DFT results

Boltzmann equation in PET-OMat, on a structure that the potential relaxed and DFT didn't predicts that BaVB2O6 (R-3) (temperature: 300, grain: 50) has a direction-averaged lattice thermal conductivity at room temperature from the phonon BTE with a machine-learning interatomic potential of 2.49 W m⁻¹ K⁻¹, a phonon thermal conductivity in the direction of highest conductivity at room temperature from Boltzmann transport calculations with an ML potential of 2.94 W m⁻¹ K⁻¹, a κL along the lowest-κ direction at room temperature (MLIP, BTE) of 1.60 W m⁻¹ K⁻¹, a κL,max/κL,min at room temperature (MLIP, BTE) of 1.83, a mean phonon thermal conductivity κph at room temperature for isotopically pure material (Boltzmann transport, machine-learned force field) of 2.51 W m⁻¹ K⁻¹ and a phonon ⟨Γ/ω⟩ at room temperature (MLIP, BTE) of 4.49 %. hybrid DFT (HSE06) gives baddeleyite-type titanium dioxide a formation energy from the elements of -3.1 eV atom⁻¹. In the lab, TiO2 (rutile, P42/mnm) shows a formation enthalpy of -932 kJ/mol, or -3.22 eV/atom (298 K). DFT (r2SCAN) gives CaIn2GeN4 (I-42m) a compression modulus of 122 GPa. r2SCAN+U predicts that columbite-type zinc metavanadate has a net magnetization of 0.0 μ_B/atom. DFT (PBEsol) gives MgPtSn (No. 216) a G-modulus of 34 GPa and a Young's modulus of 92 GPa. r2SCAN+rVV10 predicts that GaSbSe3 (No. 160) has a formation energy from the elements of -0.4 eV atom⁻¹. r2SCAN+U gives Cu2HfO3 (No. 193) a compression modulus of 120 GPa. r2SCAN, from the optical spectrum predicts that Ca6Ti3Ta5N14 (No. 164) has an intraband plasma frequency of 3.53 eV.